First-principles data

crystal	space group	theory	N(EF) with SOC [per eV per atom]
HfTiCAs	P-6m2	r2SCAN meta-GGA	0.62